DFT results

When polar orthorhombic (Pca21) ZrO2 with Ge on 6.25% of the cation sites ((111) film at +1% biaxial strain, one quasi-random Zr30Ge2O64 cell, single domain, axis 1 the long one and 3 along the polarization as counted from fluorite) is calculated with r2SCAN meta-GGA (remark: not checked against measurements), the elastic stiffness C44 is 75 GPa, the elastic stiffness C55 is 39 GPa and the elastic stiffness C66 is 82 GPa.
We ran B2GP-PLYP-D3(BJ)//ωB97X-D3(BJ) on gaseous SiH2FI (name: fluoroiodosilane) (remark: not checked against measurements) and found that its EA_ad is 0.39 eV and its negative-ion vertical detachment energy is 2.32 eV.
We ran r2SCAN + harmonic transition-state theory on a three-coordinated Si dangling-bond site (neighbours: two Si, one O) near the interface of Al-doped HfO₂/SiO₂ on a Si(001) substrate (0.5 Å into the Si from interface 1, the upper (001) face of Si against SiO2, total charge 0, reaction: Si• + H2 → Si-H + H) (remark: one path at one site in one model; only H's modes are counted; no tunnelling; the same calculation in HSE06 missed its lab check) and found that its KIE (k_H/k_D) of the forward reaction at 125 °C is 4.2 and its KIE (k_H/k_D) of the forward reaction at 400 °C is 2.7.
We ran HSE06 on r2SCAN geometries on an In atom (bonded to 4 O; to 5 O without the defect; 2.13 Å from the defect) at an O vacancy (charge +2; the missing O was bonded to 2 In and 1 Ga; nearest metals In at 2.1 Å, In at 2.2 Å, Ga at 2.2 Å, In at 3.2 Å and In at 3.9 Å) in amorphous In-Ga-Zn-O (In:Ga:Zn = 4:1:1) (remark: such values missed their lab check, which had only other elements; a learned potential made the glass) and found that its ¹¹⁵In quadrupole coupling C_Q (eQV_zz/h) is 312 MHz.
When aqueous-phase HF attack cleaving the Ge–N linkage of the Ge(OH)₃-NHGe(OH)₃ cluster representing an oxidized germanium nitride surface (explicit solvation by 3 further H2O, 1 mol dm⁻³ etchant, by an associative mechanism) is calculated with LC-ωPBE-D3(BJ)/SMD//B3LYP-D4 (remark: this method missed its lab check), the Δ‡G at 25 °C (greatest increase from the reactants or any preceding local minimum) is 29.6 kJ/mol and the log10 of the pseudo-first-order Eyring rate constant per bond in s⁻¹ at 25 °C and 1 mol/L etchant is 7.6.
When a surface Ge atom (bonded to 3 Ge, and to Si of the adsorbate; 0.5 Å below the adsorbate-free surface's top heavy atom) beside reacted SiH2I2 (split into H2ISi (on Ge) and I (on Ge)) on Ge(100)-p(2×2) (clean, buckled dimers) (surface concentration Γ = 0.78 nm⁻²) is calculated with r2SCAN ΔSCF on r2SCAN+rVV10 geometries (remark: its lab check passed, but had no case like this; a 3p hole stands in for the 3d one; other products may be lower), the Ge 3d5/2 core ionization energy (relative to the vacuum level of the surface with no adsorbate, calibrated using one experimental peak) is 33.99 eV, the Ge 3d5/2 binding energy shift relative to the substrate peak is 0.19 eV, the ΔBE_initial(Ge 3d5/2) vs. substrate peak is 0.11 eV and the final-state component of the Ge 3d5/2 CLS (referenced to the substrate line) is 0.08 eV.
When an isolated system of one neutral gallium atom and one neutral niobium atom (lowest electronic state located, positive if the negative end points away from Nb) is calculated with scalar-relativistic r2SCAN, the electric dipole moment at an internuclear distance of 0.7 Å is 4.28 D, the electric dipole moment at an internuclear distance of 0.8 Å is 4.64 D, the electric dipole moment at an internuclear distance of 0.9 Å is 5.56 D, the electric dipole moment at an internuclear distance of 1 Å is 5.45 D, the electric dipole moment at an internuclear distance of 1.1 Å is 5.20 D and the electric dipole moment at an internuclear distance of 1.2 Å is 4.94 D.
When an N atom (in C8H23HfN4; bonded to N, 2 C and Hf) of the adsorbed product of the step O-Hf(NEtMe)3* + Me2NNH2 → O-Hf(NEtMe)2(NHNMe2)* + HNEtMe (earlier: Hf(NEtMe)4 binds at O-H and loses NEtMe as HNEtMe) on α-cristobalite SiO2(101) with 4.9 single silanols per nm² (coverage 0.61 per nm²) is calculated with PBEsol ΔSCF on r2SCAN+rVV10 geometries (remark: not checked against measurements; the product may have lower forms), the core-level N 1s binding-energy shift (relative to N bonded to N and 2 C in gaseous Me2NNH2) is 0.22 eV.
When gold replacing silicon (AuSi) in β-Si₃N₄ (charge -2, spin 1/2, about C1 symmetry, nucleus: N with 2 Si at 1.66 to 1.67 Å and 1 Au at 2.09 Å, 2.09 Å from the atom with the most spin) is calculated with PBEsol on HSE06 geometries, the ¹⁴N isotropic hyperfine coupling constant is 42.8 MHz, the b(¹⁴N) in A∥ = a + 2b is 11.9 MHz, the C_Q(¹⁴N) is -2.80 MHz and the net spin within the atom's Voronoi cell is 0.243 electrons.
We ran B2GP-PLYP-D3(BJ)//ωB97X-D3(BJ) on gaseous Te(SiMe3) (name: (trimethylsilyl)tellurium) (remark: not checked against measurements) and found that its vertical ionization energy is 8.10 eV, its adiabatic ionization energy (AIE) is 7.88 eV, its EA_vert is 1.98 eV, its EA_ad is 2.13 eV and its negative-ion vertical detachment energy is 2.30 eV.
When the reaction O(surface) + F2(g) → 2 F(surface) + 1/2 O2(g) on rearranged form of fluorinated rutile TiO2(110), with terminal F and bridging F, after replacing 3.5 O per nm² by 2 F each (1.15 nm² supercell) is calculated with HSE06//r2SCAN+rVV10 (remark: not checked against measurements; a rebuilt layer, which a real surface needn't reach; sensitive to the slab's thickness), the average reaction energy from zero to this coverage is -4.01 eV.
We ran optB88-vdW//rev-vdW-DF2 on the reaction H2* → 2 H* on Ni/Si-terminated NiSi(111) precovered with 10.4 Si per nm² (supercell area of 1.16 nm²) (remark: the same calculation in rev-vdW-DF2 missed its lab check on clean surfaces' barriers) and found that its reaction barrier measured from the adsorbed reactant is 0.44 eV, its E_a,rev (from separately adsorbed products) is 1.71 eV, its TS energy vs. gas-phase reactant is 0.35 eV and its change in transition-state energy from the clean surface, with both energies relative to the gas is 0.18 eV.
We ran r2SCAN meta-GGA on glide on (111) with slip vector 1/6[112̄] in CdS (F4̄3m, no. 216) (twinning GSFE path, glide set, starting from a crystal with an intrinsic stacking fault on the adjacent plane) (remark: not checked against measurements) and found that its unstable stacking fault energy γ_usf relative to the perfect crystal, relaxed only along the fault normal is 608 mJ/m², its fractional slip displacement at the energy maximum, relaxed only along the plane normal is 0.5, its ideal shear strength (atoms relaxed only normal to the slip plane) is 8.61 GPa and its generalised planar fault energy at full slip, measured from the fault-free crystal, with relaxation restricted to the normal direction is -9.9 mJ/m².
We ran B3LYP-D4/C-PCM with no outer waters on aqueous [IrCl2(H2O)4]⁺ (octahedral, singlet) and found that its bond length d(Ir-Cl) is 2.377 Å and its iridium–water bond length is 2.072 Å.
We ran r2SCAN+rVV10 on a free-standing HfO₂ slab (parent phase: tetragonal P42/nmc, orientation: (110), cation layers: 6) (top and bottom surfaces each with 1 additional O bonded as peroxide per 26 Å² in-plane cell, indices in the 3.6 × 3.6 × 5.2 Å basis) (remark: not checked against measurements; it may have no barrier to the lower form; only metastable; the k-mesh can miss a band edge) and found that its two-surface average ionization energy (IE) is 7.41 eV, its electron affinity averaged over both surfaces is 2.98 eV and its calculated E_gap (counting any surface states) is 4.43 eV.
When an O atom (of a hydroxyl; neighbours Zn at 2.06 Å (which has 4 O), Zn at 2.07 Å (4 O), Zn at 2.09 Å (4 O); H at 0.970 Å; 0.97 Å from the defect) at interstitial H (charge +1; as a hydroxyl; nearest metals Zn at 2.4 Å, Zn at 2.5 Å, Zn at 2.5 Å, Zn at 2.6 Å and Zn at 2.7 Å) in amorphous InZnO_x (In/Zn = 1/5) is calculated with LAK ΔSCF on r2SCAN geometries (remark: a learned potential made the glass; includes a lasting rearrangement of the glass; without the cell's charged background, about 0.2 eV higher per unit of positive charge), the O 1s core-level binding energy shift relative to the O average in the defect-free film is 2.29 eV.